Calculated properties

With LDA on PBEsol geometries, we obtain for Mo randomly substituted for Cu in Cu (Fm-3m, No. 225) (defect-to-lattice-site ratio 12.0:100, initial spin moments aligned parallel) (remark: relaxed without spin) a magnetic moment magnitude averaged over atoms of 0.00 μB and a maximum absolute atomic magnetic moment of 0.00 μB. Calculations on randomly placed Co atoms on Al sites in Al (Fm-3m) (2.9 per 100 lattice sites, begun with parallel moments) with PBEsol yield a magnetic moment magnitude averaged over atoms of 0.00 μB and a maximum absolute atomic magnetic moment of 0.00 μB. With PBEsol, we obtain for site-exchange disorder in CoSi2 (Fm-3m, No. 225) (LRO parameter η = 0.89 (η = 1 perfectly ordered, η = 0 random), spins initialized parallel) a magnetic moment magnitude averaged over atoms of 0.02 μB and a maximum absolute atomic magnetic moment of 1.02 μB. With PBEsol, we obtain for Ni randomly substituted for Si in Ni2Si (Pnma, No. 62) (defect site fraction 12.0/100 overall, 36% on Si sites, spin-polarized with FM initial guess) (remark: a cell changed shape, which a film might not allow) a magnetic moment magnitude averaged over atoms of 0.01 μB and a maximum absolute atomic magnetic moment of 0.13 μB.